{"compound": "ZrN", "space_group": "Fm-3m, #225", "system": "vacancy-mediated Be diffusion, substitutional on the Zr site, paired with V_Zr", "method": "r2SCAN meta-GGA", "remark": "not checked against measurements; activation energies built on it missed their lab check", "barrier to long-range 3D migration [eV]": 3.22, "highest transition-state energy among the impurity hops, referenced to the ground-state impurity–vacancy complex [eV]": 0.79}
{"compound": "diffusion of the pair of substitutional S and a vacancy on Sc sites along the Σ5 (310)[001] symmetric tilt grain boundary in L12 Al3Sc", "method": "r2SCAN meta-GGA", "remark": "not checked against measurements; a lower path may exist", "migration barrier along [001] [eV]": 2.31}